DFT results

With DFT-LDA, we obtain for KBaSb (space group F-43m) a mean electron mass of 0.22 m_e.